## LaAgTi2O6 (R32), wavelength: 193
HSE06 with independent particles results
α_HSE06(193 nm): 71.18 per μm
ion-clamped IPA dielectric constant computed on HSE06 bands: 5.29
HSE06 Abbe number: 15.2

## zinc-blende ZnS (F-43m, cubic), wavelength: 193
HSE06 with independent particles results
α_HSE06(193 nm): 55.46 per μm
ion-clamped IPA dielectric constant computed on HSE06 bands: 4.95
HSE06 Abbe number: 19.7
measured: electronic permittivity = 5.07 (zincblende)